{"formula": "α-quartz silica", "case": "B–B defect pair (B_Si–B_Si), in its lowest form at each charge", "xc": "DD-r2SCAN", "remark": "the pair may not be bound; not checked against measurements", "defect relaxation volume in charge state -2 at EF = E_VBM [Å³]": -29.8, "trace of the relaxation volume tensor for q = -2, EF at the CBM [Å³]": -71.1, "change in formation energy per unit tensile biaxial strain in the (001) plane for charge state -2 with the Fermi level at the valence band maximum [meV/%]": 101, "strain derivative of the defect formation energy for uniaxial stress along [100] (tensile strain positive), charge state -2, EF at the VBM, minimum over defect orientations [meV/%]": 30, "strain coefficient of the formation energy (tension positive) for uniaxial loading along [100] with free lateral relaxation, most positive over orientations, charge -2, Fermi level at EV [meV/%]": 67}
{"formula": "pristine am-InGaZnO4 surface", "case": "surface In atom (bonded to 3 O, and to O of the adsorbate; 4.2 Å below the adsorbate-free surface's top heavy atom) beside adsorbed atomic O, coverage 0.86 per nm²", "xc": "r2SCAN on r2SCAN+rVV10 geometries", "remark": "one small patch, and a learned potential made the glass; a bond of the surface opens", "net Bader charge of the indium atom in the ground state [e]": 1.90, "final-state Bader charge of In, including the core-hole charge [e]": 2.31}
{"formula": "reaction Ru(dmbd)(CO)3(g) + 17/2 O2(g) → Ru(s) + 6 CO2(g) + 3 CO(g) + 5 H2O(g)", "case": "dmbd: 2,3-dimethylbutadiene", "xc": "optB88-vdW//rev-vdW-DF2", "remark": "this method missed its lab check, putting depositions too far uphill", "reaction energy without zero-point or thermal corrections [eV]": -32.28, "Gibbs reaction energy at 200 °C, all gases at 1 bar each [eV]": -35.13, "Gibbs reaction energy at 300 °C, all gases at 1 bar each [eV]": -35.73, "Gibbs reaction energy at 400 °C, all gases at 1 bar each [eV]": -36.32}
{"formula": "baddeleyite-type hafnium oxide", "case": "N–Ba defect pair (N_O–Ba_Hf), charge +2, at a 3-fold site of O, C1 symmetry, local vibrational mode: the 2nd highest of 2, an asymmetric O-N-O stretch", "xc": "r²SCAN", "fractional contribution of the defect's nitrogen atom to the kinetic energy of the mode": 0.50, "squared amplitude of the normalised mass-weighted eigenvector on one O atom at a distance of 1.39 Å from the defect N": 0.29, "squared amplitude of the normalised mass-weighted eigenvector on one O atom at a distance of 1.34 Å from the defect N": 0.08}